* Pt₂Co₃Si₁₀ in I4/mmm, under biaxial strain of -1.5% in the (100) plane, other dimensions fixed: TPSS average DOS within approximately ±0.4 eV of the Fermi level 0.220 states/eV per atom
* TaSi₅C₆ in P3m1: PBE average DOS within approximately ±0.4 eV of the Fermi level 0.153 states/eV per atom
* Mo₂WN₃ in C2/m, ε_[001] = +2.4%, uniaxial: rev-vdW-DF2 average DOS within approximately ±0.4 eV of the Fermi level 0.474 states/eV per atom
* Hf3ZrNb2N6 in P3m1: LDA average DOS within approximately ±0.4 eV of the Fermi level 0.377 states/eV per atom
* TaWSe4 in Pmmn, +1% uniaxial strain along [001]: PBE+D3(BJ) (remark: doubtful) average DOS within approximately ±0.4 eV of the Fermi level 0.457 states/eV per atom
* ordered TaW₀.₅Mo₀.₅S₄ in Cm, under +4.5% shear between [010] and [100]: LDA average DOS within approximately ±0.4 eV of the Fermi level 0.412 states/eV per atom, E_strain 2.114 meV per atom, stress in shear 0.797 GPa
* Al₂Ta₇TiC₆ in P3m1, under biaxial strain of -1.5% in the (0001) plane, other dimensions fixed: r2SCAN+rVV10 average DOS within approximately ±0.4 eV of the Fermi level 0.241 states/eV per atom
* Hg in I4/mmm: optB88-vdW average DOS within approximately ±0.4 eV of the Fermi level 0.179 states/eV per atom, ΔE relative to P6/mmm -4.21 meV per atom
* Ag₃InO₂ in Cmce: PBEsol average DOS within approximately ±0.4 eV of the Fermi level 0.120 states/eV per atom
* Pt₃CoSi₈ in R-3m: BLYP average DOS within approximately ±0.4 eV of the Fermi level 0.194 states/eV per atom
* In2B4NSb5 in P3m1: PBEsol average DOS within approximately ±0.4 eV of the Fermi level 0.285 states/eV per atom
* ScRh6C2Se2 in Pm, +1% biaxial strain in the (010) plane: PBEsol average DOS within approximately ±0.4 eV of the Fermi level 0.608 states/eV per atom, E_strain 1.045 meV per atom, ⟨σ∥⟩ (tension positive) 1.448 GPa
* Al₃O₄ in Imma, 6 GPa: optB86b-vdW average DOS within approximately ±0.4 eV of the Fermi level 0.182 states/eV per atom
* ordered SnReS₃.₅Se₀.₅ in P3m1: PBE+rVV10L average DOS within approximately ±0.4 eV of the Fermi level 0.353 states/eV per atom
* CoCu3Al8 in C2, +1.5% biaxial strain in the (001) plane, other dimensions held: PBE average DOS within approximately ±0.4 eV of the Fermi level 0.406 states/eV per atom
* Cd2SeS in P4/mmm: LDA (remark: doubtful) average DOS within approximately ±0.4 eV of the Fermi level 0.156 states/eV per atom
* Cd₅CoO₆ in P3m1: LDA average DOS within approximately ±0.4 eV of the Fermi level 0.302 states/eV per atom, spin polarization near the Fermi level -86.63 %, highest spin magnetic moment among all atomic sites 2.386 Bohr magnetons
* Zr3Mn8Si in P3m1, no spin: PBE average DOS within approximately ±0.4 eV of the Fermi level 1.212 states/eV per atom
* ordered Zr₀.₂₅Ti₀.₇₅MoSi₂ in C2, ε_[100] = -1.5%, uniaxial: r²SCAN average DOS within approximately ±0.4 eV of the Fermi level 0.540 states/eV per atom
* NiCoV₂Si₈ in R3m: r²SCAN average DOS within approximately ±0.4 eV of the Fermi level 0.410 states/eV per atom
* SnVSe₄ in P2/m: optB86b-vdW average DOS within approximately ±0.4 eV of the Fermi level 0.560 states/eV per atom, highest spin magnetic moment among all atomic sites 0.924 Bohr magnetons
* InTaScC in P3m1, P3m1-ordered, unlike-pair fraction 17%: PBEsol average DOS within approximately ±0.4 eV of the Fermi level 0.377 states/eV per atom, energy relative to the ordered P-6m2 structure 42.27 meV per atom
* W₂TaN₃ in P-62c: r²SCAN average DOS within approximately ±0.4 eV of the Fermi level 0.448 states/eV per atom
* Nb₂CN in P4/mmm: PBEsol average DOS within approximately ±0.4 eV of the Fermi level 0.411 states/eV per atom
* CaIn in I4/mmm: LDA average DOS within approximately ±0.4 eV of the Fermi level 0.434 states/eV per atom
* Mo₆SbSe₈ in R-3, in the unit cell of Mo₆SbS₈: PW91 average DOS within approximately ±0.4 eV of the Fermi level 0.362 states/eV per atom
* Co₃PtPd₂O₆ in C2/m, (010) plane strained biaxially by -0.75%: PBEsol average DOS within approximately ±0.4 eV of the Fermi level 0.268 states/eV per atom, E_strain 1.758 meV per atom, ⟨σ∥⟩ (tension positive) -3.760 GPa
* NbWRu2O8 in P2/m, +1.6% biaxial strain in the (100) plane, other dimensions held: PBE average DOS within approximately ±0.4 eV of the Fermi level 0.610 states/eV per atom, ⟨σ∥⟩ (tension positive) 6.972 GPa
* VW₃Se₄Te₄ in P3m1: LDA average DOS within approximately ±0.4 eV of the Fermi level 0.229 states/eV per atom, spin polarization near the Fermi level -18.98 %, highest spin magnetic moment among all atomic sites 0.702 Bohr magnetons
* rock-salt CdTe in Fm-3m: PBEsol average DOS within approximately ±0.4 eV of the Fermi level 0.363 states/eV per atom, Voigt–Reuss–Hill shear modulus 22.07 GPa, Young's modulus E in the Hill approximation 58.60 GPa, relative energy vs. the wurtzite polymorph 118.4 meV per atom, VRH Poisson's ratio 0.328, vL (polycrystal) 3.418 km s⁻¹ [measured: CdTe (F-43m): shear modulus 14.2 GPa; CdTe (phase not stated): Young's modulus 35.9 GPa (polycrystal, 77 K, hot-pressed Irtran); CdTe (zincblende, F-43m): Poisson's ratio 0.41, longitudinal speed of sound 3.4 km/s (300 K)]
* Zn₉Co₂K in P6/mmm, 3 GPa: AM05 (remark: doubtful: the cell's symmetry or starting geometry may have kept it from a lower structure) average DOS within approximately ±0.4 eV of the Fermi level 0.542 states/eV per atom
* ordered WSe₀.₇₅Te₁.₂₅ in Pm, under biaxial strain of +1.5% in the (001) plane, other dimensions fixed: r2SCAN+D3(BJ) average DOS within approximately ±0.4 eV of the Fermi level 0.228 states/eV per atom, E_strain 6.897 meV per atom, ⟨σ∥⟩ (tension positive) 2.988 GPa